Relaxed structures from a DFT study of these cases:
- tricarbonyl(cycloheptatriene)molybdenum adsorbed on a full inhibitor layer of pyridine (bound by pyridine → C5H4N* + ½ H2; 4.5 per nm²) on bare TiN(100)
- the reaction Mo(cht)(CO)3 → C10H7MoO3* + H* (by C-H scission, on the surface's metal atoms; Mo(cht)(CO)3 = tricarbonyl(cycloheptatriene)molybdenum) at a full inhibitor layer of pyridine (bound by pyridine → C5H4N* + ½ H2; 4.5 per nm²) on bare TiN(100)
- the reaction [C5H4N]* + Mo(cht)(CO)3 → [C5H4N]Mo(cht)(CO)2* + CO (Mo(cht)(CO)3 = tricarbonyl(cycloheptatriene)molybdenum) at a full inhibitor layer of pyridine (bound by pyridine → C5H4N* + ½ H2; 4.5 per nm²) on bare TiN(100)
- the reaction Mo(cht)(CO)3 → Mo(cht)(CO)2* + CO* (Mo(cht)(CO)3 = tricarbonyl(cycloheptatriene)molybdenum) at a full inhibitor layer of pyridine (bound by pyridine → C5H4N* + ½ H2; 4.5 per nm²) on bare TiN(100)
- tricarbonyl(cycloheptatriene)molybdenum adsorbed on a full inhibitor layer of pyridine (bound by pyridine → C5H4N* + ½ H2; 4.5 per nm²), less one molecule per cell, on bare TiN(100)
- the reaction Mo(cht)(CO)3 → Mo(cht)(CO)2* + CO* (and then CO leaves to the gas; Mo(cht)(CO)3 = tricarbonyl(cycloheptatriene)molybdenum) at a full inhibitor layer of pyridine (bound by pyridine → C5H4N* + ½ H2; 4.5 per nm²), less one molecule per cell, on bare TiN(100)
- the reaction Mo(cht)(CO)3 → C10H7MoO3* + H* (by C-H scission, on the surface's metal atoms; Mo(cht)(CO)3 = tricarbonyl(cycloheptatriene)molybdenum) at a full inhibitor layer of pyridine (bound by pyridine → C5H4N* + ½ H2; 4.5 per nm²), less one molecule per cell, on bare TiN(100)
- the reaction [C5H4N]* + Mo(cht)(CO)3 → [C5H4N]Mo(cht)(CO)2* + CO (Mo(cht)(CO)3 = tricarbonyl(cycloheptatriene)molybdenum) at a full inhibitor layer of pyridine (bound by pyridine → C5H4N* + ½ H2; 4.5 per nm²), less one molecule per cell, on bare TiN(100)

They can include metastable forms and reference structures, such as a clean host or a free molecule. Learned potentials proposed many of the starting structures, and made any amorphous part.

A slab (C45H36MoN87O3Ti80), relaxed in r2SCAN+rVV10 with the first 80 atoms held:
252
Lattice="13.3585 0 0 0 13.3585 0 0 0 30" pbc="T T F"
N 0 0 6
N 6.679 0 6
Ti 4.676 0.668 6
Ti 11.355 0.668 6
N 2.672 1.336 6
N 9.351 1.336 6
Ti 0.668 2.004 6
Ti 7.347 2.004 6
N 5.343 2.672 6
N 12.023 2.672 6
Ti 3.34 3.34 6
Ti 10.019 3.34 6
N 1.336 4.008 6
N 8.015 4.008 6
Ti 6.011 4.676 6
Ti 12.691 4.676 6
N 4.008 5.343 6
N 10.687 5.343 6
Ti 2.004 6.011 6
Ti 8.683 6.011 6
N 0 6.679 6
N 6.679 6.679 6
Ti 4.676 7.347 6
Ti 11.355 7.347 6
N 2.672 8.015 6
N 9.351 8.015 6
Ti 0.668 8.683 6
Ti 7.347 8.683 6
N 5.343 9.351 6
N 12.023 9.351 6
Ti 3.34 10.019 6
Ti 10.019 10.019 6
N 1.336 10.687 6
N 8.015 10.687 6
Ti 6.011 11.355 6
Ti 12.691 11.355 6
N 4.008 12.023 6
N 10.687 12.023 6
Ti 2.004 12.691 6
Ti 8.683 12.691 6
Ti 0 0 8.112
Ti 6.679 0 8.112
N 4.676 0.668 8.112
N 11.355 0.668 8.112
Ti 2.672 1.336 8.112
Ti 9.351 1.336 8.112
N 0.668 2.004 8.112
N 7.347 2.004 8.112
Ti 5.343 2.672 8.112
Ti 12.023 2.672 8.112
N 3.34 3.34 8.112
N 10.019 3.34 8.112
Ti 1.336 4.008 8.112
Ti 8.015 4.008 8.112
N 6.011 4.676 8.112
N 12.691 4.676 8.112
Ti 4.008 5.343 8.112
Ti 10.687 5.343 8.112
N 2.004 6.011 8.112
N 8.683 6.011 8.112
Ti 0 6.679 8.112
Ti 6.679 6.679 8.112
N 4.676 7.347 8.112
N 11.355 7.347 8.112
Ti 2.672 8.015 8.112
Ti 9.351 8.015 8.112
N 0.668 8.683 8.112
N 7.347 8.683 8.112
Ti 5.343 9.351 8.112
Ti 12.023 9.351 8.112
N 3.34 10.019 8.112
N 10.019 10.019 8.112
Ti 1.336 10.687 8.112
Ti 8.015 10.687 8.112
N 6.011 11.355 8.112
N 12.691 11.355 8.112
Ti 4.008 12.023 8.112
Ti 10.687 12.023 8.112
N 2.004 12.691 8.112
N 8.683 12.691 8.112
Ti 4.681 0.657 10.239
Ti 11.37 0.674 10.229
Ti 7.329 2.002 10.229
Ti 10.025 3.349 10.235
N 8.023 4.012 10.244
Ti 6.029 4.668 10.226
Ti 12.717 4.671 10.228
N 10.688 5.348 10.248
Ti 1.979 6.01 10.235
Ti 8.658 6.036 10.222
N 6.67 6.676 10.243
N 13.354 6.677 10.241
Ti 4.672 7.339 10.237
Ti 11.355 7.346 10.233
N 2.676 8.007 10.249
N 9.353 8.026 10.249
Ti 0.682 8.647 10.206
Ti 7.353 8.68 10.241
N 12.016 9.355 10.238
Ti 3.345 10.013 10.231
Ti 9.986 10.044 10.223
N 1.333 10.689 10.234
Ti 6.026 11.375 10.249
Ti 12.667 11.376 10.215
N 10.68 12.034 10.245
Ti 2.007 12.727 10.231
Ti 8.679 12.674 10.242
N 6.684 0.001 10.258
N 13.356 0 10.253
N 2.674 1.332 10.26
N 9.351 1.337 10.253
Ti 0.658 1.992 10.256
N 5.337 2.668 10.251
N 12.027 2.679 10.253
Ti 3.328 3.303 10.255
N 1.34 3.995 10.26
N 4.001 5.329 10.256
N 5.345 9.353 10.257
N 8.004 10.685 10.262
N 4.008 12.017 10.251
N 4.688 0.66 12.239
Ti 9.359 1.349 12.242
Ti 3.999 5.332 12.243
Ti 10.692 5.359 12.236
Ti 12.02 9.352 12.215
Ti 1.342 10.682 12.206
N 11.342 0.709 12.295
N 0.686 1.96 12.319
N 7.392 2.041 12.266
N 5.983 4.645 12.285
N 12.679 4.72 12.28
N 2.016 5.974 12.305
N 8.72 6.043 12.267
N 7.306 8.648 12.288
N 0.649 8.722 12.251
Ti 5.327 9.34 12.251
N 10.045 10.044 12.291
N 12.705 11.316 12.267
N 1.96 12.66 12.291
Ti 6.691 0.016 12.443
Ti 5.347 2.67 12.369
Ti 12.019 2.689 12.429
N 3.339 3.329 12.443
N 10.025 3.355 12.417
Ti 1.333 3.987 12.386
Ti 8.032 4.028 12.351
Ti 0.004 6.696 12.411
Ti 6.662 6.664 12.408
N 4.667 7.332 12.413
N 11.354 7.358 12.409
Ti 2.664 8.006 12.364
Ti 9.357 8.035 12.362
N 3.327 10.014 12.402
Ti 7.991 10.675 12.443
N 6.009 11.347 12.43
Ti 4.004 12.002 12.361
Ti 10.672 12.02 12.413
N 8.682 12.701 12.419
Ti 13.328 13.341 12.382
Ti 2.685 1.303 12.454
N 5.772 2.082 14.425
N 7.804 4.759 14.414
C 7.053 5.911 14.439
C 0.699 7.187 14.447
N 1.947 7.755 14.433
N 9.071 8.718 14.44
N 3.658 12.592 14.413
C 3.134 0.496 14.49
C 6.47 0.901 14.467
C 12.753 3.102 14.472
N 0.624 3.712 14.453
C 8.26 9.826 14.477
C 11.409 12.323 14.453
N 12.639 12.922 14.455
H 4.374 10.891 15.342
H 8.926 3.349 15.416
H 4.963 3.711 15.41
H 10.16 7.28 15.437
H 0.888 0.276 15.52
C 5.528 2.791 15.531
C 8.329 4.249 15.531
H 2.19 4.589 15.48
H 3.516 8.622 15.463
C 3.96 11.882 15.508
C 1.229 4.093 15.583
C 9.508 8.14 15.561
C 2.519 8.202 15.559
C 13.289 13.143 15.601
C 6.994 0.511 15.704
C 12.167 2.866 15.719
C 6.745 6.455 15.685
H 12.423 6.622 15.713
C 0.041 7.095 15.677
H 6.124 7.345 15.738
C 7.758 10.206 15.727
H 9.879 11.484 15.691
C 10.852 11.957 15.681
C 2.989 1.041 15.771
H 11.209 2.355 15.761
H 7.032 11.011 15.779
H 7.607 12.977 15.754
H 2.611 2.052 15.871
C 5.979 2.396 16.779
C 0.673 3.879 16.834
C 8.108 4.814 16.777
C 0.614 7.583 16.844
C 1.881 8.151 16.786
C 9.135 8.58 16.821
C 3.778 12.376 16.787
C 12.782 12.771 16.836
C 3.3 0.316 16.913
C 6.748 1.244 16.86
C 12.797 3.246 16.9
C 7.268 5.916 16.853
C 8.196 9.6 16.901
C 11.534 12.165 16.874
O 3.879 5.067 17.486
H 5.744 3.001 17.645
H 4.029 11.762 17.642
H 1.202 4.212 17.718
H 8.561 4.371 17.656
H 9.532 8.092 17.703
H 2.369 8.545 17.666
H 0.004 12.96 17.73
H 7.152 0.917 17.813
H 7.026 6.369 17.807
H 0.092 7.519 17.793
H 11.098 11.851 17.818
H 3.173 0.764 17.894
H 12.332 3.05 17.861
H 7.811 9.925 17.862
O 5.035 9.2 18.06
C 4.184 5.697 18.411
C 4.863 8.305 18.777
H 6.845 4.738 19.721
H 7.788 6.909 19.696
Mo 4.598 6.776 19.993
C 2.674 7.142 20.027
O 1.53 7.326 20.058
C 6.504 5.437 20.479
C 7.058 6.703 20.47
H 5.146 3.928 21.154
C 5.416 4.97 21.281
H 7.509 8.596 21.317
C 6.977 7.69 21.607
C 5.549 8.048 21.927
C 4.571 5.728 22.117
H 5.316 9.097 22.063
C 4.592 7.14 22.339
H 3.733 5.194 22.547
H 7.487 7.297 22.497
H 3.69 7.541 22.79

A slab (C45H36MoN87O3Ti80), relaxed in r2SCAN+rVV10 with the first 80 atoms held:
252
Lattice="13.3585 0 0 0 13.3585 0 0 0 30" pbc="T T F"
N 0 0 6
N 6.679 0 6
Ti 4.676 0.668 6
Ti 11.355 0.668 6
N 2.672 1.336 6
N 9.351 1.336 6
Ti 0.668 2.004 6
Ti 7.347 2.004 6
N 5.343 2.672 6
N 12.023 2.672 6
Ti 3.34 3.34 6
Ti 10.019 3.34 6
N 1.336 4.008 6
N 8.015 4.008 6
Ti 6.011 4.676 6
Ti 12.691 4.676 6
N 4.008 5.343 6
N 10.687 5.343 6
Ti 2.004 6.011 6
Ti 8.683 6.011 6
N 0 6.679 6
N 6.679 6.679 6
Ti 4.676 7.347 6
Ti 11.355 7.347 6
N 2.672 8.015 6
N 9.351 8.015 6
Ti 0.668 8.683 6
Ti 7.347 8.683 6
N 5.343 9.351 6
N 12.023 9.351 6
Ti 3.34 10.019 6
Ti 10.019 10.019 6
N 1.336 10.687 6
N 8.015 10.687 6
Ti 6.011 11.355 6
Ti 12.691 11.355 6
N 4.008 12.023 6
N 10.687 12.023 6
Ti 2.004 12.691 6
Ti 8.683 12.691 6
Ti 0 0 8.112
Ti 6.679 0 8.112
N 4.676 0.668 8.112
N 11.355 0.668 8.112
Ti 2.672 1.336 8.112
Ti 9.351 1.336 8.112
N 0.668 2.004 8.112
N 7.347 2.004 8.112
Ti 5.343 2.672 8.112
Ti 12.023 2.672 8.112
N 3.34 3.34 8.112
N 10.019 3.34 8.112
Ti 1.336 4.008 8.112
Ti 8.015 4.008 8.112
N 6.011 4.676 8.112
N 12.691 4.676 8.112
Ti 4.008 5.343 8.112
Ti 10.687 5.343 8.112
N 2.004 6.011 8.112
N 8.683 6.011 8.112
Ti 0 6.679 8.112
Ti 6.679 6.679 8.112
N 4.676 7.347 8.112
N 11.355 7.347 8.112
Ti 2.672 8.015 8.112
Ti 9.351 8.015 8.112
N 0.668 8.683 8.112
N 7.347 8.683 8.112
Ti 5.343 9.351 8.112
Ti 12.023 9.351 8.112
N 3.34 10.019 8.112
N 10.019 10.019 8.112
Ti 1.336 10.687 8.112
Ti 8.015 10.687 8.112
N 6.011 11.355 8.112
N 12.691 11.355 8.112
Ti 4.008 12.023 8.112
Ti 10.687 12.023 8.112
N 2.004 12.691 8.112
N 8.683 12.691 8.112
Ti 4.682 0.657 10.238
Ti 11.369 0.674 10.229
Ti 7.33 2.003 10.23
Ti 10.024 3.349 10.236
N 8.023 4.012 10.246
Ti 6.03 4.668 10.227
Ti 12.717 4.672 10.229
N 10.688 5.348 10.248
Ti 1.98 6.01 10.235
Ti 8.657 6.034 10.221
N 6.67 6.676 10.244
N 13.355 6.677 10.24
Ti 4.673 7.339 10.238
Ti 11.355 7.346 10.232
N 2.677 8.007 10.249
N 9.353 8.026 10.246
Ti 0.683 8.647 10.206
Ti 7.353 8.68 10.241
N 12.017 9.355 10.238
Ti 3.345 10.012 10.231
Ti 9.986 10.045 10.222
N 1.334 10.689 10.234
Ti 6.027 11.374 10.25
Ti 12.667 11.377 10.215
N 4.009 12.017 10.25
N 10.681 12.034 10.244
Ti 2.007 12.726 10.231
Ti 8.68 12.673 10.243
N 6.685 0.001 10.258
N 13.356 0.001 10.253
N 2.674 1.332 10.26
N 9.351 1.337 10.254
Ti 0.658 1.992 10.255
N 5.338 2.668 10.251
N 12.027 2.679 10.252
Ti 3.328 3.304 10.256
N 1.34 3.995 10.26
N 4.002 5.329 10.256
N 5.345 9.352 10.258
N 8.005 10.685 10.264
N 4.689 0.659 12.237
Ti 9.358 1.35 12.242
Ti 4 5.331 12.242
Ti 10.693 5.357 12.235
Ti 12.02 9.354 12.215
Ti 1.342 10.681 12.206
N 11.342 0.709 12.293
N 0.687 1.961 12.317
N 7.392 2.041 12.268
N 5.983 4.646 12.289
N 12.679 4.719 12.281
N 2.015 5.974 12.304
N 8.72 6.043 12.267
N 7.307 8.648 12.29
N 0.651 8.721 12.254
Ti 5.328 9.341 12.253
N 10.048 10.045 12.285
N 12.706 11.317 12.268
N 1.96 12.661 12.29
Ti 6.691 0.012 12.441
Ti 5.347 2.666 12.368
Ti 12.019 2.688 12.425
N 3.339 3.329 12.445
N 10.025 3.355 12.417
Ti 1.331 3.988 12.384
Ti 8.031 4.031 12.356
Ti 0.001 6.699 12.411
Ti 6.661 6.665 12.414
N 4.667 7.331 12.414
N 11.355 7.358 12.407
Ti 2.662 8.005 12.365
Ti 9.359 8.031 12.355
N 3.328 10.014 12.402
Ti 7.995 10.672 12.449
N 6.01 11.345 12.431
Ti 4.003 12.003 12.358
Ti 10.674 12.022 12.413
N 8.683 12.7 12.421
Ti 13.331 13.339 12.38
Ti 2.686 1.306 12.45
N 5.771 2.071 14.427
N 7.807 4.772 14.424
N 1.954 7.725 14.435
N 9.101 8.704 14.421
N 3.654 12.596 14.407
C 3.136 0.503 14.485
C 6.479 0.896 14.465
C 12.749 3.095 14.469
N 0.62 3.705 14.455
C 7.058 5.924 14.453
C 0.699 7.172 14.452
C 8.3 9.818 14.483
C 11.406 12.342 14.453
N 12.643 12.928 14.454
H 4.333 10.878 15.335
H 8.947 3.374 15.424
H 4.971 3.702 15.407
H 10.2 7.241 15.369
H 0.894 0.277 15.516
C 5.547 2.789 15.531
C 8.348 4.273 15.54
H 2.18 4.579 15.487
C 9.566 8.11 15.523
H 3.567 8.504 15.466
C 3.93 11.873 15.499
C 1.222 4.076 15.59
C 2.566 8.098 15.567
C 13.288 13.158 15.6
C 7.047 0.531 15.691
H 11.202 2.341 15.75
C 12.16 2.851 15.714
C 6.769 6.48 15.701
H 12.436 6.595 15.73
C 0.065 7.044 15.691
H 9.858 11.548 15.696
C 10.836 12.009 15.684
H 7.678 13.008 15.733
C 2.984 1.043 15.767
H 6.158 7.377 15.752
C 7.849 10.199 15.752
H 7.131 11.009 15.832
H 2.61 2.055 15.868
C 6.842 1.288 16.839
C 6.043 2.422 16.77
C 0.666 3.849 16.839
C 8.144 4.846 16.785
C 1.965 7.983 16.809
C 9.24 8.545 16.796
C 3.727 12.359 16.777
C 12.768 12.816 16.838
C 3.267 0.306 16.909
C 12.789 3.216 16.899
C 7.306 5.951 16.869
C 0.681 7.454 16.867
C 8.323 9.581 16.905
C 11.511 12.231 16.879
O 4.979 9.262 17.414
H 5.848 3.041 17.635
H 3.941 11.729 17.631
H 1.189 4.173 17.73
H 8.606 4.413 17.663
H 9.638 8.041 17.666
H 2.494 8.305 17.696
H 13.345 13.015 17.733
H 7.309 1.006 17.778
H 7.103 6.412 17.83
H 0.171 7.354 17.82
H 11.061 11.945 17.826
H 3.123 0.746 17.892
H 12.322 3.012 17.857
H 7.976 9.898 17.883
C 5.316 9.498 18.497
H 7.342 12.069 18.499
H 5.326 13.261 18.806
C 6.917 12.037 19.497
C 5.693 12.879 19.757
O 7.99 7.604 20.006
H 3.615 12.106 19.998
C 7.236 8.478 20.118
H 8.688 11.133 20.23
Mo 5.924 9.914 20.321
H 5.947 0.391 20.376
C 4.614 12.059 20.415
C 7.692 11.473 20.494
C 4.734 8.494 20.983
O 4.066 7.63 21.362
C 4.745 11.477 21.66
C 7.27 11.147 21.823
H 3.84 11.134 22.151
C 5.961 11.151 22.342
H 8.032 10.737 22.474
H 5.85 10.742 23.339

A slab (C35H28N87Ti80), relaxed in r2SCAN+rVV10 with the first 80 atoms held:
230
Lattice="13.3585 0 0 0 13.3585 0 0 0 25" pbc="T T F"
N 0 0 6
N 6.679 0 6
Ti 4.676 0.668 6
Ti 11.355 0.668 6
N 2.672 1.336 6
N 9.351 1.336 6
Ti 0.668 2.004 6
Ti 7.347 2.004 6
N 5.343 2.672 6
N 12.023 2.672 6
Ti 3.34 3.34 6
Ti 10.019 3.34 6
N 1.336 4.008 6
N 8.015 4.008 6
Ti 6.011 4.676 6
Ti 12.691 4.676 6
N 4.008 5.343 6
N 10.687 5.343 6
Ti 2.004 6.011 6
Ti 8.683 6.011 6
N 0 6.679 6
N 6.679 6.679 6
Ti 4.676 7.347 6
Ti 11.355 7.347 6
N 2.672 8.015 6
N 9.351 8.015 6
Ti 0.668 8.683 6
Ti 7.347 8.683 6
N 5.343 9.351 6
N 12.023 9.351 6
Ti 3.34 10.019 6
Ti 10.019 10.019 6
N 1.336 10.687 6
N 8.015 10.687 6
Ti 6.011 11.355 6
Ti 12.691 11.355 6
N 4.008 12.023 6
N 10.687 12.023 6
Ti 2.004 12.691 6
Ti 8.683 12.691 6
Ti 0 0 8.112
Ti 6.679 0 8.112
N 4.676 0.668 8.112
N 11.355 0.668 8.112
Ti 2.672 1.336 8.112
Ti 9.351 1.336 8.112
N 0.668 2.004 8.112
N 7.347 2.004 8.112
Ti 5.343 2.672 8.112
Ti 12.023 2.672 8.112
N 3.34 3.34 8.112
N 10.019 3.34 8.112
Ti 1.336 4.008 8.112
Ti 8.015 4.008 8.112
N 6.011 4.676 8.112
N 12.691 4.676 8.112
Ti 4.008 5.343 8.112
Ti 10.687 5.343 8.112
N 2.004 6.011 8.112
N 8.683 6.011 8.112
Ti 0 6.679 8.112
Ti 6.679 6.679 8.112
N 4.676 7.347 8.112
N 11.355 7.347 8.112
Ti 2.672 8.015 8.112
Ti 9.351 8.015 8.112
N 0.668 8.683 8.112
N 7.347 8.683 8.112
Ti 5.343 9.351 8.112
Ti 12.023 9.351 8.112
N 3.34 10.019 8.112
N 10.019 10.019 8.112
Ti 1.336 10.687 8.112
Ti 8.015 10.687 8.112
N 6.011 11.355 8.112
N 12.691 11.355 8.112
Ti 4.008 12.023 8.112
Ti 10.687 12.023 8.112
N 2.004 12.691 8.112
N 8.683 12.691 8.112
Ti 4.682 0.657 10.237
Ti 11.37 0.674 10.229
Ti 7.33 2.003 10.229
Ti 10.025 3.35 10.235
N 8.023 4.012 10.243
Ti 6.03 4.668 10.226
Ti 12.717 4.672 10.23
N 10.688 5.348 10.249
Ti 1.979 6.01 10.236
Ti 8.658 6.035 10.223
N 6.671 6.676 10.244
N 13.354 6.677 10.241
Ti 4.673 7.339 10.238
Ti 11.355 7.346 10.234
N 2.677 8.007 10.247
N 9.354 8.026 10.25
Ti 0.682 8.647 10.207
Ti 7.353 8.679 10.242
N 12.016 9.354 10.239
Ti 3.345 10.013 10.23
Ti 9.986 10.044 10.223
N 1.334 10.689 10.233
Ti 6.027 11.375 10.249
Ti 12.667 11.376 10.215
N 4.009 12.017 10.248
N 10.681 12.034 10.244
Ti 2.007 12.727 10.231
Ti 8.681 12.673 10.242
N 6.685 0.001 10.257
N 13.356 0 10.253
N 2.674 1.332 10.259
N 9.351 1.337 10.253
Ti 0.658 1.992 10.256
N 5.337 2.668 10.25
N 12.027 2.679 10.252
Ti 3.328 3.303 10.256
N 1.34 3.995 10.26
N 4.001 5.329 10.255
N 5.345 9.353 10.257
N 8.005 10.685 10.261
N 4.688 0.66 12.238
Ti 9.359 1.347 12.24
Ti 3.999 5.333 12.241
Ti 10.692 5.36 12.236
Ti 5.329 9.339 12.249
Ti 12.02 9.352 12.217
Ti 1.342 10.683 12.206
N 11.342 0.709 12.293
N 0.686 1.961 12.318
N 7.391 2.04 12.267
Ti 8.033 4.028 12.35
N 5.984 4.647 12.289
N 12.679 4.719 12.282
N 2.016 5.975 12.305
N 8.719 6.042 12.271
N 7.307 8.648 12.29
N 0.652 8.721 12.256
N 10.046 10.044 12.29
N 12.706 11.317 12.269
N 1.961 12.66 12.29
Ti 6.69 0.017 12.44
Ti 5.346 2.67 12.365
Ti 12.016 2.691 12.424
N 3.339 3.329 12.445
N 10.025 3.355 12.416
Ti 1.333 3.984 12.383
Ti 0.005 6.698 12.41
Ti 6.664 6.661 12.414
N 4.668 7.332 12.415
N 11.355 7.358 12.412
Ti 2.663 8.008 12.359
Ti 9.356 8.036 12.361
N 3.329 10.014 12.402
Ti 7.992 10.676 12.44
N 6.009 11.347 12.43
Ti 4.005 12.001 12.354
Ti 10.675 12.019 12.412
N 8.683 12.702 12.418
Ti 13.328 13.342 12.381
Ti 2.687 1.3 12.451
N 5.767 2.08 14.424
N 7.806 4.751 14.418
N 1.964 7.733 14.435
N 9.073 8.722 14.44
N 3.66 12.586 14.408
C 3.132 0.49 14.49
C 6.466 0.899 14.466
C 12.745 3.099 14.47
N 0.62 3.704 14.456
C 7.065 5.909 14.457
C 0.709 7.176 14.456
C 8.266 9.834 14.475
C 11.402 12.336 14.452
N 12.634 12.932 14.456
H 4.376 10.882 15.32
H 8.926 3.325 15.399
H 4.971 3.715 15.397
H 10.159 7.284 15.44
H 0.873 0.304 15.522
C 5.529 2.791 15.529
C 8.338 4.229 15.526
H 2.189 4.564 15.486
H 3.574 8.528 15.45
C 3.961 11.871 15.498
C 1.226 4.068 15.59
C 2.574 8.117 15.562
C 9.512 8.148 15.563
C 13.271 13.174 15.604
C 6.992 0.513 15.704
C 12.157 2.859 15.715
C 6.784 6.45 15.713
H 12.451 6.602 15.743
C 0.079 7.054 15.699
C 7.77 10.221 15.727
H 9.855 11.53 15.689
C 10.83 11.999 15.681
C 2.986 1.025 15.776
H 11.195 2.355 15.752
H 6.183 7.354 15.773
H 7.052 11.033 15.775
H 7.611 12.983 15.755
H 2.601 2.032 15.881
C 5.979 2.4 16.777
C 0.672 3.841 16.839
C 8.137 4.785 16.78
C 1.976 8.012 16.806
C 9.146 8.594 16.823
C 3.777 12.356 16.779
C 12.749 12.831 16.84
C 3.295 0.295 16.914
C 6.748 1.247 16.859
C 12.79 3.217 16.9
C 7.314 5.899 16.875
C 0.694 7.476 16.871
C 8.212 9.619 16.901
C 11.499 12.23 16.878
H 5.757 3.007 17.645
H 4.027 11.743 17.636
H 1.201 4.154 17.73
H 8.588 4.328 17.651
H 9.541 8.106 17.705
H 2.499 8.348 17.692
H 13.318 13.041 17.738
H 7.155 0.924 17.813
H 7.109 6.35 17.841
H 0.186 7.381 17.825
H 11.05 11.941 17.824
H 3.165 0.733 17.899
H 12.324 3.011 17.859
H 7.843 9.955 17.866
